Within hybrid DFT (HSE06), a carbon dopant on an oxygen site neighboring an yttrium dopant on a zirconium site in monoclinic zirconia (P21/c) is found to have a net spin magnetic moment ms at defect charge +3 of 0 μ_B, a net spin magnetic moment ms at defect charge +2 of 1 μ_B, a net spin magnetic moment ms at defect charge 0 of 1 μ_B, a net spin magnetic moment ms at defect charge -1 of 0 μ_B and a net spin magnetic moment ms at defect charge -3 of 0 μ_B.